Calculated properties

## Ru substituting for Al at the Σ3 (112)[1-10] symmetric tilt grain boundary in CsCl-type NiAl, one solute atom per 0.80 nm²
RPBE results
remark: not checked against measurements; a lower, rearranged form isn't counted
segregation energy from a substitutional site in bulk NiAl (negative if bound) (most stable site): -0.48 eV

## Ni_Al substitutional defect at the coincidence interface between NiAl(110) and O-terminated SiO₂(0001) (α-quartz), substituting on the most compressed Al site, one antisite atom per 1.74 nm², matched at 15:8 surface cells, rotated by 30°, SiO2 strained by 2.9% and 0.8%
r²SCAN results
remark: not checked against measurements; an idealized interface, with no sites tried inside the SiO2; the partner has distorted
segregation energy from a substitutional site in bulk NiAl (negative if bound): 1.54 eV

## P replacing Al at the coincidence heterointerface of NiAl(110) and the Ta-terminated (0001) face of WC-prototype TaN, one impurity atom per 1.51 nm², near-coincidence match of 13:20 surface cells, in-plane rotation 16.1°, misfit accommodated by straining TaN 1.5% and -0.6%
RPBE results
remark: not checked against measurements; an idealized interface, with no sites tried inside the TaN
segregation energy from a substitutional site in bulk NiAl (negative if bound) (most stable site): -1.52 eV

## Si substituting for Ni at the coincidence interface of NiAl(110) with Si-terminated 3C-SiC(111), one solute atom per 1.16 nm², matched at 10:14 surface cells, rotated by 10.9°, SiC strained by 1.4% and -0.6%
RPBE results
remark: not checked against measurements; an idealized interface, with no sites tried inside the SiC
segregation energy from a substitutional site in bulk NiAl (negative if bound) (most stable site): -0.90 eV